{"compound": "wurtzite gallium mononitride", "system": "substitutional Cl on the N site", "method": "r2SCAN", "nearest-neighbour Cl–Ga distance, charge state +2 [Å]": 2.34, "off-center distance of the Cl dopant, charge state +2 [Å]": 0.05}
{"compound": "zinc-blende gallium(III) antimonide", "system": "interstitial Cl atom", "method": "HSE06", "nearest-neighbour Cl–Ga distance, charge state +1 [Å]": 2.29, "nearest-neighbour Cl–Ga distance, charge state -1 [Å]": 2.59}
{"compound": "zinc-blende gallium monoarsenide", "system": "substitutional Cl on the As site", "method": "DD-RSH-CAM", "nearest-neighbour Cl–Ga distance, charge state +2 [Å]": 2.55, "off-center distance of the Cl dopant, charge state +2 [Å]": 0.15, "nearest-neighbour Cl–Ga distance, charge state 0 [Å]": 2.42, "off-center distance of the Cl dopant, charge state 0 [Å]": 0.88}
{"compound": "β-gallium sesquioxide", "space_group": "No. 12", "system": "substitutional Cl on the O site, 4i lattice site, nearest-neighbour shell of 3 Ga atoms, mean separation 1.91 Å", "method": "HSE06", "nearest-neighbour Cl–Ga distance, charge state +1 [Å]": 2.30, "off-center distance of the Cl dopant, charge state +1 [Å]": 0.39}